DFT results

* LaMgPdSi2 [I-4m2]: DFT-r2SCAN average Bader charge of La 1.48 e, average Bader charge of Mg 1.58 e, average Bader charge of Pd -1.01 e, average Bader charge of Si -1.02 e
* LiAg₃Np₂S₆ [C2/m, no. 12]: DFT-r2SCAN magnetization M 0.00 μB per atom
* MgNiCm2O6 [R-3]: DFT-HSE06 magnitude of the largest Cm magnetic moment within an atomic sphere 6.43 μB
* Fe₃Al [R3̄m, no. 166]: DFT-r2SCAN interband ε_2 at 0.5 eV 52, interband ε_2 at 0.75 eV 49, interband ε_2 at 1 eV 41, interband ε_2 at 1.25 eV 33, interband ε_2 at 1.5 eV 27, interband ε_2 at 2 eV 20
* Co₃Mn₂Cr₃O₁₆ [Cm, no. 8]: r2SCAN+U avg. Bader vol. (Co) 6.8 Å3, avg. Bader vol. (Mn) 6.8 Å3, avg. Bader vol. (Cr) 6.8 Å3, avg. Bader vol. (O) 11.6 Å3
* Sc₂Co₂Ge [C2/c, no. 15]: DFT-r2SCAN ρλ product along the least favorable axis 58.3 ×10⁻¹⁶ Ω m²
* TaMoIrPt [Pmmm, no. 47]: DFT-r2SCAN second-order elastic constant C11 424 GPa, second-order elastic constant C12 268 GPa, second-order elastic constant C13 201 GPa, second-order elastic constant C22 430 GPa, second-order elastic constant C23 195 GPa, second-order elastic constant C33 519 GPa
* Mg6CuAg [I4/mmm]: DFT-r2SCAN absorption cross section per unit volume of a small sphere in water from 400 to 700 nm 6.7 μm²/μm³, absorption cross section per unit volume of a small sphere in water from 700 to 1350 nm 2.1 μm²/μm³
* La₂Rh₃IrGe₄ [P4̄m2, no. 115]: DFT-r2SCAN optical dielectric constant (real part, 633 nm) 3.1, imaginary part of the dielectric function at 633 nm 16
* Cs₂HoTmO₄ [P3̄m1, no. 164]: r2SCAN shifted to the HSE06 gap (remark: 4f levels left out) optical absorption edge at 1 μm⁻¹ (direct transitions only) 4.46 eV, calculated onset energy in excess of the band gap E_g 0.32 eV, optical absorption edge at 10 μm⁻¹ (direct transitions only) 5.82 eV, α_dir(589 nm) 0.00 per μm, η_max of an ideal 0.5 μm thick solar cell (direct transitions only) 0.0 %
* Ra₂CrF₆ [Cmce, no. 64]: r2SCAN+U Curie temperature 37 K, mean-field transition temperature T_MF 88 K, Curie-Weiss temperature θ_CW 88 K, bandwidth of the spin-wave dispersion 23 meV
* PbSnVCl₆ [P3̄1c, no. 163]: r2SCAN+U+rVV10 V 3d orbital occupancy per atom 3.6, V 3d-band center vs. VBM (occupied states) -1.00 eV, Cl 3p orbital occupancy per atom 5.5, Cl 3p-band center vs. VBM (occupied states) -3.60 eV